Computed values

Compound  Symmetry  System  Method  Remark  Hf-177 isotropic HFCC [MHz]  ¹⁷⁷Hf anisotropic hyperfine parameter b (A∥ = a + 2b) [MHz]
o-hafnia  Pca21, #29  Vac(O)-Vac(O) pair, charge -1, spin 1/2, on the O site with 4 Hf at a mean 2.18 Å and the O site with 4 Hf at a mean 2.18 Å, about C1 symmetry, nucleus: Hf with 5 O at 2.04 to 2.26 Å, 3.26 Å from the atom with the most spin  DD-PBE0 on HSE06 geometries  hardly checked against measurements for such a metal; this charge is never the stable one; the electron may be partly the host's own; the orbital term is left out, and may be large; the isotropic part lacks core polarization  81.3  6.21